Simulation summary

a dielectric-dependent hybrid + SOC gives the PbGe0.75Ti0.25O3–Y0.5La0.5GaO3 heterointerface, coherently strained to (001)-oriented SrTiO3 a hole barrier from the first layer into the second of 1.249 eV, a computed first layer's gap of 2.620 eV and a computed second layer's gap of 5.928 eV.
r2SCAN+rVV10 gives Lu2Sn2O7(110) [Fd-3m] on a PbS(110) [Fm-3m] substrate a work of separation of 0.60 J/m², a shortest distance across of 2.32 Å and an interface dipole of 0.08 eV.
r2SCAN+rVV10 gives Ru(10-11) [P6_3/mmc] on a Ta2Ni(110) [I4/mcm] substrate a work of separation of 6.12 J/m², a shortest distance across of 2.44 Å and a contact potential of 1.13 eV.
r2SCAN with HSE06 band edges predicts that CuGa2 on an AlSb(001) substrate (remark: this method failed its lab check) has an electron barrier of 0.99 eV and a hole barrier of 0.58 eV.
r2SCAN gives HfNi2Si2 on an AlP(001) substrate an interface energy of 1.05 J/m².
r2SCAN+rVV10 with HSE06 band edges gives a PbTiO3(110) [Pm-3m]/ScAl3N4(010) [Cm] [wurtzite (11-20)] junction a valence offset (film less substrate) of -0.23 eV and a conduction offset (film less substrate) of -2.56 eV.
r2SCAN predicts that Ti3W deposited on a-SiO2 (remark: a learned potential made the glass) has an effective work function of 3.737 eV, a work function of the parted electrode of 3.578 eV and a unrelaxed work of separation of 3.218 J/m².
r2SCAN+rVV10 with HSE06 band edges predicts that InSe monolayer/IrO2(110) (remark: this method failed a lab check: a barrier's change between two contacts, against spectra) has an electron barrier of 0.921 eV and a hole barrier of 1.491 eV.
r2SCAN+rVV10 predicts that PtSn(10-11) [P6_3/mmc] on a SrS2(001) [I4/mcm] substrate (remark: this method failed a lab check: work of separation) has a work of separation of 1.79 J/m².
r2SCAN+rVV10 predicts that monolayer BiBrTe stacked on monolayer arsenene has a binding energy of 11.89 meV/Å², a spacing of 3.665 Å and an interface dipole of -0.021 eV.
r2SCAN+rVV10 predicts that P213 CoSi(100) on I4/mmm TiAl3(001) has a work of separation of 3.63 J/m², a shortest distance across of 2.17 Å and a contact potential of 0.25 eV.
r2SCAN+rVV10 with HSE06 band edges gives a CaMoO4(001) [I4_1/a]/ZnS(100) [F-43m] junction a valence offset (film less substrate) of -2.83 eV and a conduction offset (film less substrate) of -1.41 eV.
r2SCAN+rVV10 predicts that Cu2GeSe3(010) [Cc] on a GaP(110) [F-43m] substrate has a work of separation of 1.61 J/m², a shortest distance across of 2.20 Å and an interface dipole of 0.29 eV.
r2SCAN+rVV10 predicts that I4/m Nb5Se4(110) on Fm-3m LuS(100) has a work of separation of 1.14 J/m², a shortest distance across of 2.69 Å and a contact potential of 1.55 eV.
HSE06 gives a CdSnAs2(100) [I-42d]/ZnTe(100) [F-43m] junction, coincidence cell 2 (remark: not checked against measurements) a valence offset (film less substrate) of 0.51 eV and a conduction offset (film less substrate) of -1.34 eV.
HSE06 + SOC predicts that In0.125Al0.875As0.375Sb0.625/GaSb on GaSb(001) has an electron barrier from the first layer into the second of -0.278 eV, a hole barrier from the first layer into the second of -0.527 eV, a computed first layer's gap of 1.395 eV and a computed second layer's gap of 0.589 eV.
r2SCAN with HSE06 band edges predicts that TiSi on Ga2AsP(110) (remark: this method failed a lab check: a barrier's change between two contacts on one III–V crystal; this method failed a lab check: a barrier's change between two nitrides or other such compounds on Si or Ge) has an electron barrier of 0.85 eV and a hole barrier of 0.96 eV.
r2SCAN+rVV10 gives TaIr3(111) [Pm-3m] on a Cr2AlC(0001) [P6_3/mmc] substrate a work of separation of 6.39 J/m², a shortest distance across of 2.61 Å and a contact potential of 0.61 eV.
r2SCAN+rVV10 gives CaTiSiO5(100) [P2_1/c] on a CdS(10-10) [P6_3mc] substrate a work of separation of 0.53 J/m², a shortest distance across of 2.28 Å and an interface dipole of -0.78 eV.
HSE06 + SOC gives the InAs–In0.625Al0.375As0.5Sb0.5 heterointerface, coherently strained to (001)-oriented InAs an electron barrier from the first layer into the second of 0.745 eV, a hole barrier from the first layer into the second of -0.257 eV, a computed first layer's gap of 0.300 eV and a computed second layer's gap of 0.787 eV.
a dielectric-dependent hybrid + SOC predicts that the CaTiO3–Na0.5K0.5TaO3 heterointerface, coherently strained to (001)-oriented AgTaO3 (remark: this method failed a lab check: barrier for electrons) has an electron barrier from the first layer into the second of -0.066 eV.
r2SCAN+rVV10 gives ThOS(001) [P4/nmm] on a WSe2(0001) [P6_3/mmc] substrate a work of separation of 0.31 J/m², a shortest distance across of 3.62 Å and an interface dipole of 0.04 eV.
r2SCAN with HSE06 band edges gives Pt2Si on a ZnO(10-10) substrate (remark: this method failed its lab check) an electron barrier of -0.06 eV and a hole barrier of 2.56 eV.
r2SCAN+rVV10 with HSE06 band edges gives the InTe(111) [Fm-3m]/Sn2S3(001) [Pnma] contact (remark: this method failed a lab check: a barrier's change between two metals on one substrate) an electron barrier of 0.33 eV and a hole barrier of 0.90 eV.
r2SCAN+rVV10 with HSE06 band edges predicts that P-3m1 Ho2O2Se(01-11) on F-43m BN(110) (remark: 4f levels left out) has a valence offset (film less substrate) of 1.53 eV and a conduction offset (film less substrate) of -1.30 eV.
r2SCAN with HSE06 band edges predicts that MoSi2 on Si(110), with segregated Ag (remark: this method failed its lab check) has an electron barrier of 0.58 eV and a hole barrier of 0.54 eV.
r2SCAN with hybrid band edges predicts that the a-Hf0.8Si0.2O1.71N0.19–GaN interface (remark: a learned potential made the glass) has a hole barrier of 0.699 eV.
r2SCAN gives Si(111)/CoSi2(111) heterointerface of type B with Al atoms occupying Si sites (1.95×10¹⁴ per cm²) (remark: the contact is strongly strained; an idealized interface; this method failed its lab check) a segregation energy (from the interior of Si) of -1.44 eV, a segregation energy (from the interior of CoSi2) of -0.45 eV and a partition energy (inside CoSi2 less inside Si) of -0.99 eV.
r2SCAN with HSE06 band edges predicts that Ir on AlGaN2(000-1) (remark: this method failed its lab check) has an electron barrier of 1.85 eV and a hole barrier of 2.33 eV.
r2SCAN+rVV10 predicts that the interface between Sn(100) and HfO2(001) (tetragonal zirconia structure) has a spacing of 2.58 Å.
r2SCAN+rVV10 predicts that ZrS2 monolayer/Cr(100) (remark: the sheet didn't stay whole) has a unrelaxed work of separation of 4.048 J/m², a spacing of 1.479 Å, a work function of the contact of 4.142 eV and a change of vacuum level on adding the sheet of 1.099 eV.
r2SCAN+rVV10 predicts that Cm ScAl3N4(010) [wurtzite (11-20)] on Pnma LaYO3(110) has a work of separation of 2.26 J/m², a shortest distance across of 1.78 Å and an interface dipole of 1.56 eV.